Computed values

HISS predicts that the sulfur–vacancy complex (S_O–V_O) in m-HfO₂ (3-fold Hf-coordinated O site (mean distance 2.08 Å) and 3-fold Hf-coordinated O site (mean distance 2.08 Å), total magnetic moment 1 μB for q = +3 and 0 μB for q = +2, metastable configuration for q = +3) (remark: it has rearranged away from the named sites; one charge is never the lowest (negative U); this method missed its lab check) has a transition level above valence band (+3/+2) of 1.18 eV and a transition level below conduction band (+3/+2) of 5.40 eV.